First-principles data

[r2SCAN ΔSCF on r2SCAN+rVV10 geometries] hydroxylated hexagonal La2O3(0001), with 10.0 OH per nm², Hf atom (in C7H12HfNO; bonded to O, N and 5 C, and to 3 O of the surface) of the adsorbed product of the step O-Hf(C5H5)(NMe2)2* + H2O → O-Hf(C5H5)(NMe2)(OH)* + HNMe2 (earlier: HfCp(NMe2)3 binds at O-H and loses NMe2 as HNMe2), coverage 0.83 per nm² (remark: not checked against measurements; one of several forms of this termination; the surface is metastable, as it has a lower form; the product may have lower forms; a little less sure, as it converged slowly; less sure for a transition metal in a compound): core-level Hf 4f7/2 binding-energy shift (relative to Hf bonded to 3 N and 5 C in gaseous HfCp(NMe2)3) = -0.71 eV, final-state (screening) part of the Hf 4f7/2 shift (relative to Hf bonded to 3 N and 5 C in gaseous HfCp(NMe2)3) = -0.76 eV